Calculated properties

r2SCAN on HSE06 geometries predicts that a P dopant on a Ga site in zinc-blende gallium(III) arsenide (charge +1, spin 1/2, about C3v symmetry, nucleus: As with 1 P at 2.42 Å and 3 Ga at 2.50 Å, 3.96 Å from the atom with the most spin) has a ⁷⁵As NQCC of 148 MHz and an integrated spin magnetization in the atom's Voronoi volume of 0.084 electrons.